| Compound | Space group | Case | Functional | Remark | net magnetic moment μ [μB per atom] |
|---|---|---|---|---|---|
| TiMn2Ga | Fm-3m | +2.4% biaxial strain in the (001) plane, other dimensions held | DFT-LDA | doubtful | 0.76 |
| MnPd2Cu | Fm-3m | - | PBEsol+SOC | - | 1.13 |
| NbAgCo4 | F-43m | using the NbAgCu4 cell parameters | HSE | - | 0.91 |
| Fe2RuZn3 | P4/mmm | using the Fe2RuAl3 cell parameters | HSE | doubtful: it relaxed to a cell whose proportions differ from the given one's by over 8% | 1.06 |
| Ba2RuZnO6 | Fm-3m | +1% uniaxial strain along [111] | DFT-LDA | not the ground state | 0.18 |
| CmPd2 | Fd-3m | - | DFT-LDA | not the ground state | 2.31 |
| spinel Ni2GeO4 | - | under biaxial strain of -1% in the (001) plane | r2SCAN+rVV10 | - | 0.57 |
| CaPdCoP2 | F222 | - | r2SCAN+rVV10 | - | 0.32 |
| B19 TiAu | Pmma | -3% biaxial strain in the (100) plane, other dimensions held | GGA-PBEsol | - | 0.18 |
| Co2Si | Fm-3m | -2% biaxial strain in the (001) plane | r²SCAN | - | 0.31 |
| Cu2SiO4 | I-42d | under biaxial strain of +0.8% in the (001) plane | r2SCAN+D4 | - | 0.29 |
| Nb3Co | Pm-3n | using the Nb3Rh cell parameters | r²SCAN | doubtful: the cells may be in different spin or electronic states, so their differences needn't come from the stated change | 0.18 |
| Sc2NbVSi2 | P-4m2 | - | r2SCAN+D3(BJ) | doubtful | 0.20 |
| Li2ReBr6 | R-3 | - | optB86b-vdW | not the ground state | 0.33 |
| Ca4ZnCuO6 | C2/m | - | AM05 | - | 0.08 |
| Cu3CdZn2O6 | P3m1 | - | r2SCAN+D4 | - | 0.24 |
| MnSnNi10 | C2/m | - | SOGGA | - | 0.58 |
| Fe2CoSn3 | Cmmm | - | r²SCAN | - | 1.11 |
| Cu2NiCo | P4/mmm | - | GGA-PBEsol | - | 0.55 |
| TaMnRh2 | P4/mmm | - | HSEsol | doubtful: it relaxed to a cell whose proportions differ from the given one's by over 8% | 0.99 |
| LiRuBi2O6 | R3 | - | r²SCAN | not the ground state | 0.30 |
| NiGeO3 | R3c | using the NiSnO3 cell parameters | GGA-PBEsol | - | 0.40 |
| AgMn2GaTe4 | I-42m | using the AgZn2GaTe4 cell parameters | optB88-vdW | - | 1.23 |
| MnNi3Ga2 | P-3m1 | under biaxial strain of +1.5% in the (0001) plane | LDA (VWN) | - | 0.65 |
| IrRuNi2Si2 | P4mm | - | GGA-PBEsol | - | 0.03 |
| MoCoRh5In | Pmmm | - | r²SCAN | - | 0.27 |
| Zr2CoRh | P4/mmm | - | GGA-PBEsol | - | 0.07 |
| VTe2 | P-6m2 | - | SOGGA | - | 0.30 |
| Gd3GaO | Pm-3m | uniaxial strain ε = -1.2% along [001] | r²SCAN | not the ground state | 4.43 |
| MnCuZn6 | P4/mmm | - | r2SCAN+rVV10 | - | 0.42 |
| ReNb2S2Se4 | P3m1 | - | r2SCAN+rVV10 | - | 0.11 |
| VFePtPd | I-4m2 | - | GGA-PBEsol | doubtful | 0.36 |